Computed values

Crystal & Symmetry & System & Theory & Remark & Result \\
\hline
NbMoS$_{4}$ (niobium molybdenum sulfide) & No. 187 & substitutional nitrogen impurity at the sulfur site (next to 3 Nb), 25% N doping, +3% biaxial strain in the (0001) plane & PBE & - & electronic density of states near the Fermi level (within about 0.4 eV) 0.141 states/eV per atom \\
Fe$_{2}$AsI & - & nanosheet & PBEsol & - & electronic density of states near the Fermi level (within about 0.4 eV) 0.695 states/eV per atom; spin polarisation near the Fermi level -13.13 %; maximum site-projected spin moment 2.541 μ_B \\
YCI & No. 12 & substitutional scandium impurity at the yttrium site, 12.5% Sc-doped & LDA & - & electronic density of states near the Fermi level (within about 0.4 eV) 0.266 states/eV per atom \\
Fe3O4 & F-43m & Al substituting for Fe (site 1 of 3), 1 in 12 & PBEsol & - & electronic density of states near the Fermi level (within about 0.4 eV) 0.652 states/eV per atom; spin polarisation near the Fermi level -42.04 %; net spin magnetic moment per cell 30.77 μ_B; maximum site-projected spin moment 3.500 μ_B \\
AgSbTe$_{2}$ & No. 166 & neutral silver-on-antimony antisite defect, supercell of 28 atoms & PBEsol & - & electronic density of states near the Fermi level (within about 0.4 eV) 0.329 states/eV per atom \\
NbMoSe4 & P-6m2 & neutral Se vacancy (next to 3 Mo), 24-atom cell & rev-vdW-DF2 & - & electronic density of states near the Fermi level (within about 0.4 eV) 0.520 states/eV per atom \\
Ti$_{4}$InAlC$_{2}$ (titanium indium aluminum carbide) & No. 187 & neutral vacancy on the carbon sublattice, supercell of 32 atoms & LDA & - & electronic density of states near the Fermi level (within about 0.4 eV) 0.474 states/eV per atom \\
MgNiH$_{2}$ (magnesium nickel hydride) & No. 123 & substitutional zinc impurity at the nickel site, doped with 25% zinc, biaxially strained by +1% in the ordered crystal's own (001) plane & PBEsol & - & electronic density of states near the Fermi level (within about 0.4 eV) 0.178 states/eV per atom \\
TiMoTe$_{4}$ (titanium molybdenum telluride) & No. 12 & - & rev-vdW-DF2 & - & electronic density of states near the Fermi level (within about 0.4 eV) 0.723 states/eV per atom \\
Pt$_{6}$SiGe$_{3}$ & No. 12 & - & RPBE & - & electronic density of states near the Fermi level (within about 0.4 eV) 0.366 states/eV per atom \\
TaNb$_{4}$N$_{5}$ (tantalum niobium nitride) & No. 187 & neutral vacancy on the tantalum sublattice, supercell of 40 atoms & r²SCAN+rVV10 & - & electronic density of states near the Fermi level (within about 0.4 eV) 0.185 states/eV per atom \\
TaSi4C5 & R3m & - & PBEsol & doubtful: the average over energy may be far from the value at the Fermi level itself, and can even change the other way & electronic density of states near the Fermi level (within about 0.4 eV) 0.214 states/eV per atom \\